Computed values

MnSiGe (Fmm2) by LDA => near-Fermi-level density of states (DOS, window half-width ≈ 0.4 eV) 0.435 states/eV per atom, degree of spin polarisation around EF 51.88 %, largest local magnetic moment (spin contribution) 0.986 μ_B, magnetocrystalline anisotropy energy E_MCA (positive favors an easy axis) 0.012 meV atom⁻¹, magnetocrystalline anisotropy energy density (positive for an easy axis) 0.155 MJ/m³, mL (most magnetic element) 0.001 μ_B
ScRh2NiB (P4/mmm), neutral Ni vacancy, 30-atom cell by PBEsol => near-Fermi-level density of states (DOS, window half-width ≈ 0.4 eV) 0.226 states/eV per atom